DFT results

[r2SCAN+rVV10] Sr2LaN2 (space group R-3m): magnetization M = 0.00 μB per atom
[r²SCAN] YFe2Ge2 (space group #139): ρ_calc = 6.87 g/cm³, decomposition energy (negative if stable) = -29 meV/atom, E_coh = 4.72 eV atom⁻¹, density of states at the Fermi level = 0.32 per eV per atom